Calculated properties

Sr2(SeO3)(SeO4) [P21/m, #11] by r²SCANh -> volume 14.8 Å³ per atom
TiFe2BeP [P4/nmm, #129] by r²SCAN+rVV10 (remark: the magnetic order is undecided) -> largest atomic moment 2.46 μB, magnetisation 0.00 T, size of the spin polarisation at Fermi level 0.0 %, lead of parallel spins over the best other order -3 meV per magnetic atom
Ag2RaGeS4 [I-42m, #121] by r2SCAN -> volume 24.5 Å³ per atom
TlCaCl3 [Cmcm] by r²SCAN+rVV10 -> volume 27.6 Å³ per atom
Tl3SbTe4 [I-43m, #217] by r²SCAN+rVV10 -> net moment 0.00 μB per atom
Tl2PaUO6 [Fm-3m, #225] by r²SCAN+U (remark: the magnetic order is undecided) -> net moment 0.00 μB per atom
MgZrN2 [R-3m] by HSE06 -> calculated least direct gap 3.17 eV
Pd5AuBi4 [Pmm2, #25], no spin by r2SCAN -> energy of formation -0.18 eV per atom
Ba(N3)2 [P21/m, #11] by r2SCAN -> density 3.23 g/cm³, energy above competing phases 58 meV/atom, cohesive energy 4.63 eV/atom [lab value: density 3.22 g/cm³]
Na4Sr2O(PO4)2 [I4/mmm, #139] by HSE06 -> calculated least direct gap 5.43 eV
Fe2TeF4 [I4/mmm, #139] by r²SCAN+U -> largest atomic moment 3.76 μB, magnetisation 0.00 T, lead of parallel spins over the best other order -237 meV per magnetic atom
RaInGeH [P3m1] by r2SCAN -> bulk modulus 41 GPa